When Cu4In3Sn (Pmm2) (+2% strain along the [100] axis, no transverse cell relaxation) is calculated with PBE, the calculated Eg is 0.00 eV.

We ran PBEsol on TiZr2WSi4 (Pmm2) and found that its calculated Eg is 0.00 eV.